Simulation summary

When the band of the Hf-N stretch of N bonded to two C and Hf (one mode per cell) at the reacting site after the step (O)2Hf(NEtMe)2* + H2O → (O)2Hf(NEtMe)(OH)* + HNEtMe (earlier: Hf(NEtMe)4 binds at O-H and loses NEtMe as HNEtMe, then the grafted group loses NEtMe as HNEtMe to another O-H) on SiO2 (amorphous, surface OH: 4.1 nm⁻²) (1.5 nm² surface cell) is calculated with rev-vdW-DF2 (remark: such values missed their lab check in r2SCAN+rVV10; one small patch, and a learned potential made the glass; the product may have lower forms; less sure, as it couples to atoms that were held), the harm. freq. is 565 cm⁻¹.